Simulation summary

We ran optB88-vdW//rev-vdW-DF2 on cyclo[C(CH2O)CHCHCHCH]_ad + O_ad → cyclo[C(CHO)CHCHCHCH]_ad + OH_ad on the (100) surface of Ir (remark: the same calculation in rev-vdW-DF2 missed its lab check) and found that its ΔE‡ from the separately adsorbed reactants is 1.28 eV.
When the reaction Ru(CH2CHCH2)2(cod)* + H* → Ru(CH2CHCH2)(cod)* + CH3CHCH2* on Ru(0001) precovered with 10.1 H per nm² (1.59 nm² cell, cod: 1,5-cyclooctadiene) is calculated with rev-vdW-DF2 (remark: this method missed its lab check on clean surfaces' barriers; the search may have missed a lower arrangement of the layer; only an estimate, as no saddle converged), the ΔE‡ from the separately adsorbed reactants is 1.29 eV.